Cu2O in Pn-3m, Zn on Cu's site next to Zn on Cu's site, charge 0, atom: O with 3 Cu at 1.82 to 1.89 Å and 1 Zn at 1.96 Å, 2.0 Å from the defect
functional: PBEsol ΔSCF on r²SCAN geometries
remark: such values missed their lab check; less sure, as charge may have moved towards the hole
O 1s core-electron binding energy shift (ΔCEBE) relative to the pristine lattice: -0.45 eV

gas-phase oxidative addition IrCp + NH3 → IrH(NH2)Cp
functional: PW6B95-D3(BJ)//ωB97X-D3(BJ)
remark: the same calculation in ωB97M-V missed its lab check on transition metals' reaction enthalpies; strong spin-orbit coupling is left out
heat of reaction ΔH at 298 K: -292.4 kJ mol⁻¹

a-InGaO (In:Ga = 1:5), O atom (bonded to 3 Ga; 3.82 Å from the defect) at interstitial H (charge +1; as a hydroxyl; nearest metals Ga at 2.3 Å, In at 2.4 Å, Ga at 2.5 Å, In at 2.7 Å and Ga at 2.8 Å)
functional: DFT (r2SCAN)
remark: such values missed their lab check; a learned potential made the glass
C_Q(¹⁷O): 5.57 MHz
η (EFG): 0.62

a-In–Ga–Zn–O with cation ratio In:Ga:Zn = 1:3:6, O atom (neighbours Zn at 2.03 Å (which has 4 O), In at 2.08 Å (5 O), Zn at 2.09 Å (5 O), In at 2.20 Å (6 O)), defect-free, melt-quenched sample 5, broadened by 1 eV, energy scale aligned to the experimental peak of ZnO
functional: LAK with a full core hole on r²SCAN geometries
remark: such values missed their lab check; a learned potential made the glass
oxygen K-edge photoabsorption onset (defined by σ reaching 0.25 Mb): 531.47 eV
spectral centroid Ec of the oxygen K-edge absorption in the range 528 to 548 eV: 538.30 eV
O K-edge XANES peak energy (peak 1 of 2): 533.9 eV
position of the 2nd of 2 oxygen K-edge absorption peaks: 538.6 eV

a-InZnO (In:Zn = 1:1), O atom (of a hydroxyl; neighbours Zn at 2.03 Å (which has 4 O), In at 2.22 Å (6 O), In at 2.41 Å (5 O); H at 0.980 Å; 0.98 Å from the defect) at interstitial H (charge +1; as a hydroxyl; nearest metals In at 2.4 Å, Zn at 2.4 Å, In at 2.7 Å, Zn at 2.7 Å and In at 2.7 Å)
functional: LAK on r²SCAN geometries
remark: such values missed their lab check; a learned potential made the glass
C_Q(¹⁷O): -5.09 MHz
η (EFG): 0.36

Ni2Al3 in #164, Mo substituting for Al, lowest-energy inequivalent site
functional: RPBE on r²SCAN geometries
remark: not checked against measurements
defect formation energy of dissolved Mo, chemical potentials fixed by bulk Mo and bulk Al: 2.25 eV

B diffusion in bulk hcp Ru
functional: DFT (PBEsol)
remark: the same calculation in r2SCAN missed its lab check
substitutional B energy relative to the most stable B site there: 1.00 eV
relative energy of interstitial B, referenced to the most stable B state there: 0.00 eV

4H-SiC in #186, S substituting for Si, 4H polytype, charge +2, C3v symmetry, local vibrational mode: the 2nd highest of 3, mostly of atoms other than the defect's S, 2-fold degenerate, in a phonon gap
functional: DFT (r2SCAN)
mode KE fraction on one C at 1.80 Å from defect S (max. of 4 values): 0.29
squared amplitude of the normalized mass-weighted eigenvector on a C atom 1.80 Å from the defect S, 2nd largest of 4 such values: 0.27
3rd highest kinetic energy distribution (KED) fraction among the 4 carbon atoms 1.80 Å from the defect's sulfur: 0.14
proportion of the vibrational mode's kinetic energy localised on the sulfur of the defect: 0.08
fraction of the mode's kinetic energy on a C atom 1.80 Å from the defect's S atom (4th largest fraction among 4 such atoms): 0.03

clean Ni(111), band of the symmetric Mo-O stretch of O bonded to Mo and Ni (one mode per cell) at the reacting site after the step MoO2Cl2 → MoO2Cl* + Cl*, in-plane cell area of 0.8 nm²
functional: rev-vdW-DF2
remark: not checked against measurements; the product may have lower forms
IR intensity per cell with the field normal to the surface: 1.3 km/mol

dissociation of adsorbed Co(acac)3 into adsorbed Co(CH3C(O)CHC(CH2)O)(acac)2 and adsorbed H on Co(0001), acac: acetylacetonate
functional: rev-vdW-DF2
remark: this method missed its lab check; close to its periodic image, so may depend on the cell's size; the barrier may be far too high, as the path may not begin at the reactant's lowest pose; it probably has a faster way to split
Ea from the adsorbed reactant: 0.61 eV
ETS − E(gas-phase reactant): -1.99 eV

diamond cubic Si in Fd-3m, Pd on Si's site next to interstitial H, in its lowest form at each charge
functional: DFT (r2SCAN)
defect relaxation volume in charge state +1 at EF = E_VBM: 1.3 Å³
relaxation volume of the defect with charge +1, electron chemical potential at the CBM: -1.5 Å³
min. slope of formation energy vs. (001) biaxial tensile strain across orientational variants of the defect, q = +1, EF = VBM: -101 meV/%
maximum dE_f/dε over defect orientations for biaxial tensile strain in the (001) plane, q = +1, EF at the VBM: 36 meV/%
strain derivative of the defect formation energy for uniaxial stress along [110] (tensile strain positive), charge state +1, EF at the VBM, minimum over defect orientations: -132 meV/%
max ∂E_form/∂ε for [110] uniaxial stress, tension positive, maximum taken over orientations, charge state q = +1, εF = VBM: 37 meV/%

a shorted capacitor of polar (Pca21) ZrO2 (001) between Ti-ended TiN(111) electrodes, 8 cation planes thick, rock-salt TiN strained to fit the film, abrupt single-domain model, polarization counted from cubic fluorite, with 1 O removed for each outermost cation at its top interface, polarized away from the top interface, planes counted from the interface that the polarization points away from
functional: r²SCAN+rVV10
remark: not checked against measurements
DOS(EF) of cation plane 7: 0.081 per eV per cation
DOS(EF) of cation plane 8: 0.35 per eV per cation

reaction Rh(CH2CHCH2)(CO)2* → Rh(CO)2* + CH2CHCH2* on Si-terminated MnP-type RhSi(011) (axes b < a < c) precovered with 3.8 N(CH3)2 per nm², in-plane cell area 1.58 nm²
functional: rev-vdW-DF2
remark: this method missed its lab check on clean surfaces' barriers; the saddle is mainly another motion than the bond's breaking
Ea from the adsorbed reactant: 0.73 eV
ETS − E(gas-phase reactant): -1.42 eV
ΔΔE_TS (covered − clean, each vs. gas phase): 1.26 eV

clean Mo(110), one impact of a neutral 50 eV Ar atom, normal incidence, impact line 1.56 Å from one top Mo atom and 1.68 Å from another top Mo atom, slab at 0 K, at peak force on the projectile
functional: DFT (r2SCAN)
remark: not checked against measurements; one trajectory, not a mean
PE vs. resting slab + distant projectile: 29.25 eV

a-InZnO (In:Zn = 5:1), In atom (with a share of the trapped electrons; neighbours O at 2.10, 2.15, 2.19, 2.33 and 2.60 Å; nearest metal In at 3.10 Å; 1.85 Å from the defect) at an O vacancy (charge 0; the missing O was bonded to 3 In; nearest metals In at 1.7 Å, In at 1.8 Å, In at 2.1 Å, In at 3.5 Å and In at 3.8 Å)
functional: LAK ΔSCF on r²SCAN geometries
remark: not checked against measurements; a learned potential made the glass; it may ionize in a larger cell
core-electron binding energy shift ΔCEBE of In 3d from the In mean in the defect-free film: -0.30 eV

amorphous SiO2 capacitor with Mo(110) electrodes and 1.8 excess O atoms per nm², Mo atom (bonded to 1 F at 2.14 Å, 1 O at 2.22 Å and 8 Mo at 2.65 to 3.17 Å; bonded to the added F; in the electrode's outer plane) at interstitial F (1.7 Å into the amorphous SiO2 from the electrode's outer plane) in a stack
functional: r²SCAN ΔSCF
remark: atoms' shifts narrowly missed their lab check; one small model of the interface; the stack has a lower, rebuilt form
Mo 3d binding energy shift with respect to the same atom without the defect: 0.27 eV

hydroxylated wurtzite ZnO(0001), with 5.6 bridging OH per nm², N atom (in C5H15N2Sn; bonded to 2 C and Sn) of the adsorbed product of the step O-H* + SnMe(NMe2)3 → O-SnMe(NMe2)2* + HNMe2, coverage 0.92 per nm²
functional: PBEsol ΔSCF on r²SCAN+rVV10 geometries
remark: not checked against measurements; the slab has an unscreened polarization field; the product may have lower forms
core-level N 1s binding-energy shift (relative to N bonded to 2 C and Sn in gaseous SnMe(NMe2)3): -2.34 eV

wurtzite GaN, pair made of Sc substituting for Ga and Al substituting for Ga, charge 0, atom: Sc with 4 N at 2.06 to 2.07 Å, part of the defect
functional: HSE06 ΔSCF on r²SCAN geometries
remark: such values missed their lab check, which had only other elements
Sc 2p XPS chemical shift vs. Sc on the Ga site (q = 0): 0.03 eV

(Mg, Si) co-doped layered hexagonal GaN with 16.7% Mg and 16.7% Si on the cation sites, layers held flat, epitaxially strained to the (0001) plane of the wurtzite phase at -2% biaxial strain, single Ga32Mg8Si8N48 SQS
functional: HSE06 on r²SCAN+rVV10 geometries
remark: not checked against measurements
highest occupied level with respect to that of the wurtzite film, using the anions for alignment: 0.00 eV
conduction band minimum relative to that of the wurtzite film, aligned at the anions: -0.21 eV

ZnTe in #216, interstitial Li
functional: r²SCAN+rVV10
remark: the guest may have taken a host atom's site; this charge state isn't settled
nearest-neighbor Li-Zn distance (charge state -1): 2.59 Å

the reaction Ir(EtCp)(cod)* → Ir(cod)* + (EtCp)* on Ir(211) precovered with 1.1 (EtCp) per nm², 1.82 nm² cell, cod: 1,5-cyclooctadiene
functional: harmonic transition-state theory on optB88-vdW//rev-vdW-DF2
remark: the same calculation in rev-vdW-DF2 missed its lab check on clean surfaces' barriers; the layer rearranges into a higher form than its reference, and a lower one may exist; an adsorbate's ring lies on the surface, and has nearly left its metal; the barrier may be far too high, as the path may not begin at the reactant's lowest pose; the search may have missed a lower arrangement of the layer; the path may rise further; only an estimate, as no saddle converged; may be too fast, as any rise to the separated fragments isn't counted
log10 of the forward rate constant in s⁻¹ at 200 °C: -15.5
log10 of the forward rate constant in s⁻¹ at 300 °C: -10.1
log10 of the forward rate constant in s⁻¹ at 400 °C: -6.3

rutile (TiO2), Ni substituting for Ti, charge +1, spin 1/2, about C1 symmetry, nucleus: Ni with 6 O at 1.85 to 1.89 Å, part of the defect, 1.85 Å from the atom with the most spin
functional: hybrid DFT (HSE06)
remark: transition-metal guests' couplings missed their lab check; this charge is never the stable one; the ground state is unsure
⁶¹Ni A-tensor principal value (smallest in magnitude): 14.8 MHz
⁶¹Ni principal hyperfine coupling constant of intermediate magnitude: 18.9 MHz
⁶¹Ni A-tensor principal value of greatest magnitude: 21.0 MHz
⁶¹Ni core-polarisation contact hyperfine term: -2.52 MHz

Ge–O bond cleavage in Ge(OH)3-OH by H2O in the aqueous phase, associative pathway in pure water, 3 extra explicit H2O
functional: PBE0-D3(BJ)/SMD//B3LYP-D4
remark: this method missed its lab check; in ωB97M-V/SMD it lies below a neighboring minimum, so is no barrier from that side
Gibbs free energy change from the isolated reactants to the second transition state (involving 2 H transfers) at 25 °C: 53.8 kJ mol⁻¹
Gibbs free energy of TS3 (2 H transfers) relative to the separated reactants at 25 °C: 54.8 kJ mol⁻¹
free energy of the Ge–O bond-breaking transition state TS4 relative to the isolated reactants at 25 °C: 35.1 kJ mol⁻¹

Si0.5Ge0.5(100)-(2×1), with one H on each dimer atom, etch step (*Ge)2(*SiH)Ge• + ClF3(g) → (*Ge)2(*SiH)GeF + ClF2(g) (the dangling bond taking F from ClF3), 1.22 nm² cell
functional: RPBE//r²SCAN+rVV10
remark: not checked against measurements; a structure isn't fully relaxed; one random arrangement of the alloy; other bonds change too
ΔE (separated reactants → separated products): -2.67 eV
energy required to desorb the volatile reaction product: 1.80 eV

the reaction Si(CH3)2* → SiCH3* + CH3* on Al/Cu-terminated η2-CuAl(001) (axes b < c < a)
functional: r²SCAN+rVV10//rev-vdW-DF2
remark: the same calculation in rev-vdW-DF2 missed its lab check
Ea from the adsorbed reactant: 0.68 eV

wurtzite CdS, space group P6₃mc (No. 186), doped with I at 2.78% of the S sites (5.5×10^20 cm^-3), non-SOC calculation, ordered array of charge-neutral dopants, undoped r2SCAN+rVV10 cell parameters
functional: HSE06 on r²SCAN geometries
remark: this method missed its lab check
rigid-band blue shift of the absorption edge of the undoped host at the same electron density: 1.106 eV
electron effective mass from the plasma frequency (undoped host, rigid bands, same n): 0.358 m₀
bare plasma frequency ωp of the pristine host under rigid-band n-type doping to the same carrier density: 1.46 eV

Sn grain-boundary diffusion in fcc Rh along the Σ5 (210)[001] symmetric tilt boundary
functional: DFT (PBEsol)
remark: the same calculation in r2SCAN missed its lab check
substitutional Sn energy relative to the most stable Sn site there: 0.00 eV
excess energy of the Sn_Rh–V_Rh defect complex over the most favorable Sn state there: 0.42 eV
ΔE_int for Sn (interstitial or interstitialcy, relative to the most stable Sn state there): 1.17 eV

h-BN in #194, pair made of a vacancy on the B sublattice and Be substituting for B, at the measured lattice, charge -1, spin 1/2, about C1 symmetry, nucleus: N with 3 B at 1.43 to 1.44 Å, 2.39 Å from the atom with the most spin
functional: hybrid DFT (HSE06)
smallest-magnitude principal value of the ¹⁴N hyperfine tensor: 9.84 MHz
¹⁴N principal hyperfine coupling constant (middle by magnitude): 9.89 MHz
principal ¹⁴N hyperfine coupling constant of largest magnitude: 17.5 MHz
core spin-polarisation contribution to the ¹⁴N Fermi contact term: -2.16 MHz

AuAl2 in #225, vacancy-mediated migration of Cd, Al-site substitutional–vacancy pair, vacancy also on the Al site
functional: RPBE on r²SCAN geometries
remark: the same calculation in r2SCAN missed its lab check
activation energy of diffusion at a fixed vacancy concentration: 0.81 eV

C_i near the SiO2/4H-SiC interface, polar (0001) and (000-1) faces, 4.5 Å deep in a-SiO2 on C-face 4H-SiC (000-1), interface 2, bonded to 1 O and 1 Si in charge state +2, to 1 O and 2 Si in charge state -2
functional: hybrid DFT (HSE06)
remark: one site in one model; one charge is only metastable; includes a wider rearrangement of the stack; its rebonding leaves an atom further out short of a bond; involves a charge that breaks a bond of the interface's own; not converged with the cell's size; this method missed its lab check; includes rebonding
total mass-weighted displacement, -1/-2: 16.2 amu^½ Å

a-In–Ga–Zn–O with cation ratio In:Ga:Zn = 2:1:2, O atom (bonded to 2 In and 1 Ga; 3.70 Å from the defect) at an O vacancy holding one H (charge +1; as H on metal; the missing O was bonded to 1 Ga and 3 Zn; nearest metals Zn at 2.0 Å, Zn at 2.2 Å, Ga at 2.3 Å, Zn at 2.7 Å and Zn at 3.3 Å)
functional: DFT (r2SCAN)
remark: not checked against measurements; a learned potential made the glass; without the cell's charged background, about 0.2 eV higher per unit of positive charge; with the core hole its sign may differ
initial-state contribution to the O 1s binding energy shift from the average over O atoms in the defect-free film: 0.11 eV
change in the atom's initial-state O 1s binding energy on introducing the defect: 0.04 eV

ferroelectric orthorhombic (Pca2_1) Hf0.5Zr0.5O2(111) sandwiched between short-circuited Pt(111) electrodes, 6 cation planes thick, ordered alloy, fcc Pt strained to fit the film, abrupt single-domain model, polarization counted from cubic fluorite, with 1/2 N added for each outermost cation at its top interface, at the bottom electrode
functional: PBEsol on r²SCAN+rVV10 geometries
remark: the same calculation in r2SCAN+rVV10 missed its lab check; an electrode reconstructed; includes any change in the interface's bonding
Φn(P away from electrode) − Φn(P toward electrode): -0.02 eV